Simulation summary

The (0001) surface of CrIr3 [P63/mmc] (4.3 Å film) was studied in PBEsol+DMFT, where its largest lasting moment of a d shell in the paramagnet equals 2.446 μB and its largest instantaneous moment of a d shell equals 3.075 μB. The (110) surface of MoAl [Fd-3m, No. 227] (8.7 Å thick film) was studied in GGA-PBEsol, where its density of states within about 0.2 eV of the Fermi level equals 0.639 states/eV per atom. Ba3Sn2O7 [P2/m] was studied in r²SCAN, where its calculated widest gap near the Fermi level equals 2.521 eV and its calculated gap between filled and empty levels equals 2.521 eV. Within r²SCAN+rVV10, nitrogen replacing oxygen (1-fold site) in Sn$_{3}$PO$_{4}$F$_{3}$ [P1, No. 1] (substitution level 1/12) is found to have a net spin moment of the cell of 1 μB and a largest spin moment on one atom of 0.155 μB. Within r²SCAN, a neutral La-on-Y antisite in Mg5LaY2 [I4/mmm] (40-atom cell, from the pure elements) is found to have a formation energy of 0.12 eV. Within MS0, neutral antisite zirconium on the arsenic sublattice in ZrIrAs [Imm2, No. 44] (vs. pure elements, 24 atoms/cell) (remark: doubtful: it includes the strain energy of another functional's geometry) is found to have a formation energy of 1.18 eV. Within BEEF-vdW, titanium replacing niobium (site 1 of 2) in NbRh [P2/m, No. 10] (substitution level 1/12) (remark: doubtful: it includes the strain energy of another functional's geometry) is found to have a substitution energy of -0.48 eV. Within HSE, the (10-10) surface of TiTaAl [P63/mmc] (15.8 Å film) (remark: doubtful: it includes the strain energy of another functional's geometry) is found to have a surface energy of 2.66 J/m².